Simulation summary

At the WC level, In3Ga3N4As2 [P3m1] (+1% biaxial strain in the (10-10) plane) shows a mean density of states in a window of roughly ±0.4 eV centred on E_F of 0.084 states/eV per atom. According to PBEsol, rhombohedral ordered Ge0.6Si0.4 [R3m] (remark: without LO-TO splitting) has a highest phonon wavenumber at q = 0 (without LO–TO splitting) of 465 1/cm. According to PET-OMat-S (machine-learned potential), trigonal Cs2MnNiI6 [P-3m1] (ε_[1-100] = -1.2%, uniaxial) has a strain energy E_s of 0.118 meV/atom and a uniaxial normal stress (compression negative) of -0.142 GPa. According to optB88-vdW, RuBr3 [P63/mcm] has a mean density of states in a window of roughly ±0.2 eV centred on E_F of 0.733 states/eV per atom. According to PET-OMat-S (machine-learned potential), orthorhombic CaMgCo2Al8 [Cmmm] (-1% equibiaxial strain in (001)) has a volume per atom of 17.8 Å³/atom. At the r2SCAN level, trigonal Ru3Co2Ni [P-3m1] (cell parameters taken from Fe3Co2Ni) shows a mean density of states in a window of roughly ±0.2 eV centred on E_F of 1.053 states/eV per atom, a spin polarization around the Fermi energy of 5.60 % and a largest atomic spin magnetic moment of 1.633 μB. At the PBE level, cubic FePd3 [Pm-3m] (cell parameters taken from FeCo3) shows a mean density of states in a window of roughly ±0.2 eV centred on E_F of 0.936 states/eV per atom, a Fermi-surface average of v_F of 3.054 10⁵ m/s, a spin polarization around the Fermi energy of -51.53 %, a G_VRH of 169.2 GPa, a Hill-averaged Young's modulus of 463.0 GPa and a C11 of 702.3 GPa. At the PET-MAD-S 1.6 (machine-learned potential) level, In2GaYN4 [P3m1] shows a G_VRH of 49.33 GPa, a Hill-averaged Young's modulus of 132.2 GPa, a C11 of 210.6 GPa, a C12 of 99.04 GPa, a C13 of 96.47 GPa and a C33 of 229.5 GPa.